{"formula": "aqueous cleavage of the Si-H bond of Si(SiH3)(CH3)(OH)-H (a cluster model of silicon with carbon) by F⁻", "case": "associative attack at 1 molar etchant, with 3 more water molecules included explicitly", "xc": "PBE0-D3(BJ)/SMD//B3LYP-D4", "remark": "this method missed its lab check", "Gibbs energy barrier at 25 °C (largest rise from the reactants or any minimum reached first) [kJ/mol]": 80.5, "log10 of the Eyring rate per bond in s⁻¹ (25 °C, 1 mol/L of etchant)": -1.3}
{"formula": "aqueous-phase Cl2 oxidation of the SiH2(SiH3)-SiH3 cluster model of Si at its Si-Si bond", "case": "extra explicit H2O: 3, etchant: 1 mol/L, mechanism: one-step oxidation", "xc": "PBE0-D3(BJ)/SMD//B3LYP-D4", "remark": "this method missed its lab check", "Gibbs energy barrier at 25 °C (largest rise from the reactants or any minimum reached first) [kJ/mol]": 86.0, "log10 of the Eyring rate per bond in s⁻¹ (25 °C, 1 mol/L of etchant)": -2.3}
{"formula": "the aqueous cleavage of the B-N bond of B(OH)2-NHB(NH2)2 (a cluster model of boron nitride) by HF", "case": "3 further explicit waters, etchant at 1 mol/L, an alternative to the lowest path found, associative path", "xc": "DLPNO-CCSD(T)/CBS//B3LYP-D4 plus ωB97M-V/SMD solvation", "remark": "this method missed its lab check", "Gibbs energy barrier at 25 °C (largest rise from the reactants or any minimum reached first) [kJ/mol]": 72.4}
{"formula": "Sn-O bond breaking by F⁻(aq) in SnO2 modeled as a Sn(OH)3-OSn(OH)3 cluster", "case": "no further explicit waters, etchant at 1 mol/L, a path on which the metal first binds the new group", "xc": "ωB97M-V/C-PCM//B3LYP-D4", "remark": "this method missed its lab check; the metal has fewer neighbors than in many solids, so may react far more easily than its film; the metal may hold too few waters; with so few waters the separated reactants lie too high, so the etchant seems too reactive; ωB97M-V's barriers on metals are below measured ones; forms with a further bridge, which can be much lower, were left out", "Gibbs energy barrier at 25 °C (largest rise from the reactants or any minimum reached first) [kJ/mol]": 119.2, "log10 of the Eyring rate per bond in s⁻¹ (25 °C, 1 mol/L of etchant)": -8.1}